First-principles data

Hg$_2$Li$_3$NaO$_4$ (C222) by r²SCAN => net spin moment 0.00 Bohr magnetons per atom
Al$_2$GaO$_6$Sc (011) (Pna2$_1$) by r²SCAN => surface energy σ 1.43 J m-2